Simulation summary

Task: estimate the rev-vdW-DF2 result for an ordered monolayer of the sulfonic acid C4H10O3S (R-SO3H → RSO3* + ½ H2, R = butyl) on bare Al(111) surface (surface density 4.15 molecules per nm², 2 in each cell) (remark: this kind of calculation missed its lab check; such tilts were far too large).
Answer: average tail tilt angle from the surface normal 36.5 °

Task: estimate the rev-vdW-DF2 result for an ordered monolayer of the aminosilane C10H12F5NSi (O-H* + R-SiMe2(NMe2) → O-SiMe2R* + HNMe2, R = pentafluorophenyl) on OH-covered (0001) face of α-Al$_{2}$O$_{3}$ bearing 15.3 bridging OH groups per square nanometre (surface density 2.56 molecules per nm², 2 in each cell) (remark: this kind of calculation missed its lab check; such tilts were far too large).
Answer: average tail tilt angle from the surface normal 34 °

Task: estimate the rev-vdW-DF2 result for an ordered monolayer of the alcohol C4H10O (R-OH → RO* + H*, R = butyl, H* on a surface anion) on clean AlN(10$\bar{1}$0) surface (surface density 4.32 molecules per nm², 2 in each cell) (remark: this kind of calculation missed its lab check; such tilts were far too large).
Answer: average tail tilt angle from the surface normal 49 °

Task: estimate the rev-vdW-DF2 result for an ordered monolayer of the alkyne C10H18 (R-C≡CH → RCC* + ½ H2, R = octyl) on clean RuAl(110) surface (surface density 3.19 molecules per nm², 2 in each cell) (remark: this kind of calculation missed its lab check; r2SCAN+rVV10's magnetism here may be an artefact; such tilts were far too large).
Answer: average tail tilt angle from the surface normal 58 °

Q: What does rev-vdW-DF2 give for an ordered monolayer of the sulfonic acid C8H18O3S (R-SO3H → RSO3* + H*, R = octyl, H* on a surface anion) on bare tetragonal SrTiO3(001), SrO-ended (surface density 2.2 molecules per nm², 2 in each cell) (remark: this kind of calculation missed its lab check; such tilts were far too large)?
A: The average tail tilt angle from the surface normal is 78 °.

Q: What does rev-vdW-DF2 give for an ordered monolayer of the carboxylic acid C7H6O2 (R-COOH → RCOO* + ½ H2, R = phenyl) on bare W(110) surface (surface density 4.04 molecules per nm², 2 in each cell) (remark: this kind of calculation missed its lab check; such tilts were far too large; a carboxylate has bent over, and binds through its carbon too; a ring has leant over, and binds through its carbons)?
A: The average tail tilt angle from the surface normal is 40 °.

Task: estimate the rev-vdW-DF2 result for an ordered monolayer of the alcohol C18H38O (R-OH → RO* + ½ H2, R = octadecyl) on clean TiN(100) surface (surface density 4.48 molecules per nm², 2 in each cell) (remark: this kind of calculation missed its lab check; such tilts were far too large).
Answer: average tail tilt angle from the surface normal 37 °

Task: estimate the rev-vdW-DF2 result for an ordered monolayer of the carboxylic acid C7HF5O2 (R-COOH → RCOO* + ½ H2, R = pentafluorophenyl) on bare NiAl(110) (4.33 molecules per nm², 2 per cell) (remark: this kind of calculation missed its lab check; such tilts were far too large).
Answer: average tail tilt angle from the surface normal 9.5 °